Calculated properties

According to r2SCAN, CsIr$_{4}$B$_{4}$ (cesium iridium boride) (space group P4$_{2}$/n) has a magnetic moment of 0.0 μB/atom.
At the r2SCAN level, Mo3Te3I (space group R-3) shows a magnetic moment of 0.0 μB/atom.
According to r2SCAN+rVV10, CrTcI$_{7}$ (chromium technetium iodide) (space group P4$_{2}$/m) has a formation energy per atom of -0.3 eV/atom.
At the PBE level, La2Be2O4Te (space group C222) shows a formation energy per atom of -2.6 eV/atom.
At the r2SCAN level, La$_{2}$AuRuO$_{6}$ (lanthanum gold ruthenium oxide) (space group Pnnm) shows a theoretical minimum vertical gap between the valence and conduction bands of 1.02 eV.
Measurements on Na3Sb (P63/mmc) find a formation enthalpy of -197.6 kJ/mol. At the r2SCAN+rVV10 level, cubic trisodium antimonide shows a formation energy per atom of -0.5 eV/atom.
According to r2SCAN, Rb$_{2}$K$_{4}$O$_{3}$ (rubidium potassium oxide) (space group Immm) has a V/N of 23 A^3/atom.
According to r2SCAN, intermetallic NiAuGa$_{2}$ (space group P$\bar{3}$m1) has a magnetic moment of 0.0 μB/atom.